Calculated properties

## AgIBr2 (C2/m)
HISS+SOC results
theoretical Eg: 1.8 eV

## SrAl₂P₂ (P6₃/mmc, no. 194), gallium at the aluminum position, 1 in every 12 substituted
r²SCAN results
substitution energy: 0.1 eV